Calculated properties

Compound	Symmetry	Functional	Site magnetic moment (max.) [μB]	Saturation magnetization [T]	Lowest energy among non-FM spin configurations, referenced to FM [meV per magnetic atom]
Ta<sub>2</sub>MnSr<sub>3</sub>O<sub>9</sub>	P-3m1	r2SCAN+U+rVV10	4.14	0.00	-5